Calculated properties

the tetragonal Al₂SiTe (110) surface [I4̄2d] (10.5 Å film) was studied in mBEEF (remark: doubtful: it includes the strain energy of another functional's geometry), where its surface energy equals 0.74 J/m².

Within DFT-HSE06, the tetragonal Sc₅SiTe₄ (100) surface [I4/m] (13.6 Å film) (remark: doubtful: it includes the strain energy of another functional's geometry) is found to have a surface energy of 0.86 J/m².

Within DFT-PBEsol, the orthorhombic TiCoAl (001) surface [Cmcm] (8.0 Å film) is found to have a surface energy of 2.16 J/m².

Within DFT-PBEsol, the tetragonal ordered Hf₂Ge₀.₅Si₀.₅ (101) surface [P4/mcc] (8.1 Å film) is found to have a surface energy of 2.30 J/m².

the monoclinic FeCo₆Ga₃ (010) surface [P2₁/m] (4.0 Å film) was studied in DFT-PBEsol, where its surface energy equals 1.97 J/m².

the hexagonal CoPdNi₂ (112̄0) surface [P6̄m2] (5.1 Å film) was studied in vdW-DF-C09 (remark: doubtful: it includes the strain energy of another functional's geometry), where its surface energy equals 2.79 J/m².

Within DFT-r2SCAN, the tetragonal MgLaIrGe₂ (100) surface [I4̄m2] (6.2 Å film) is found to have a surface energy of 1.38 J/m².

the cubic CaZnSn (110) surface [F4̄3m] (11.7 Å film) was studied in optB88-vdW (remark: doubtful: it includes the strain energy of another functional's geometry), where its surface energy equals 0.88 J/m².